## hexagonal Fe₅Pd (space group #187)
r2SCAN meta-GGA results
total magnetic moment per atom: 2.31 μ_B/atom

## orthorhombic NiFeB₂ (space group #38), +1.2% biaxial strain in the (001) plane
DFT (PBE) results
total magnetic moment per atom: 0.30 μ_B/atom

## tetragonal MnAuSrAs₂ (space group #119), +3.6% shear strain between [001] and [100]
DFT (PBEsol) results
total magnetic moment per atom: 0.80 μ_B/atom

## tetragonal Cu₃Sr₂O₄Br₂ (space group #139)
PW91 results
total magnetic moment per atom: 0.00 μ_B/atom

## Ge₂MoCrTe₆, nanosheet, +1% biaxial strain in its plane
DFT (PBE) results
total magnetic moment per atom: 0.60 μ_B/atom

## beta-FeB (space group Pnma), -1% biaxial strain in the (001) plane
DFT (PBEsol) results
total magnetic moment per atom: 0.57 μ_B/atom
experimental value: unstrained FeB (FeB type, Pnma): saturation moment per atom = 0.56 μB (bulk magnetic measurements)

## orthorhombic Co₃Mn₃Ge₂ (space group #38)
r2SCAN+rVV10 results
total magnetic moment per atom: 1.93 μ_B/atom

## CdCl2-type CoCl2 (space group R-3m), +1.6% uniaxial strain along [11-20]
LDA+U results
total magnetic moment per atom: 1.00 μ_B/atom

## tetragonal Ni₅PtFeMn (space group #123), -3% biaxial strain in the (100) plane
optB88-vdW results
total magnetic moment per atom: 1.19 μ_B/atom

## CdCl2-type NiCl2 (space group R-3m)
vdW-DF-cx results
total magnetic moment per atom: 0.67 μ_B/atom

## orthorhombic V₂KO₅ (space group #59)
r2SCAN meta-GGA results
total magnetic moment per atom: 0.12 μ_B/atom

## tetragonal NiCo₂Fe (space group #123), +2% uniaxial strain along [100]
DFT (PBE) results
total magnetic moment per atom: 1.53 μ_B/atom

## cubic Ni₂CoFe (space group #216)
rSCAN results
total magnetic moment per atom: 1.48 μ_B/atom

## 2H-MnBaO₃ (space group #194), +2% biaxial strain in the (10-10) plane, other dimensions held
DFT (PBEsol) results
remark: not the ground state
total magnetic moment per atom: 0.60 μ_B/atom

## orthorhombic Ni₂Ca₂Ge (space group #43)
DFT (PBE) results
total magnetic moment per atom: 0.00 μ_B/atom

## L12 FeNi₃ (space group #221), on the lattice of Ni3Al
DFT (PBEsol) results
total magnetic moment per atom: 1.17 μ_B/atom
experimental value: unstrained FeNi3 (Cu3Au type, Pm-3m): saturation moment per atom = 1.2 μB (0 K, ordered state)

## tetragonal AgMn₃N (space group #115), -2% biaxial strain in the (001) plane
DFT (PBEsol) results
total magnetic moment per atom: 0.00 μ_B/atom

## cubic SnCoCuAg (space group #216), at 10 GPa
DFT (PBEsol) results
remark: doubtful
total magnetic moment per atom: 0.10 μ_B/atom

## rhombohedral NiCO₃ (space group #167)
optB88-vdW results
total magnetic moment per atom: 0.00 μ_B/atom

## monoclinic Ta₂MnO₇ (space group #8)
PBE+U results
total magnetic moment per atom: 0.09 μ_B/atom

## A-type Nd₂O₃
LAK results
total magnetic moment per atom: 1.20 μ_B/atom

## orthorhombic Ga₃Ir₂Eu (space group #63)
PBE+U results
total magnetic moment per atom: 1.19 μ_B/atom

## tetragonal Mn₂LaGe₂C (space group #123)
DFT (PBE) results
total magnetic moment per atom: 0.21 μ_B/atom

## hexagonal CoMn₂Rb₃F₉ (space group #194)
PBE+U results
total magnetic moment per atom: 0.00 μ_B/atom